Simulation summary

| crystal | system | functional | remark | E_relax after vertical transition (-1 → -2) [eV] | vertical transition level for charge -2 to -1 above the VBM of 4H-SiC [eV] | E_relax after vertical transition (-2 → -1) [eV] | mass-weighted displacement ΔQ between charge states -1 and -2 [amu^½ Å] |
|---|---|---|---|---|---|---|---|
| V_C near the interface of SiO2 on the 4H polytype of SiC, (1-100) face | in 4H-SiC, d = 5.6 Å from interface 1, site CN = 4 (Si) | HSE06 hybrid DFT | one site in one model; this method missed its lab check; includes rebonding | 0.64 | 2.26 | 0.48 | 2.6 |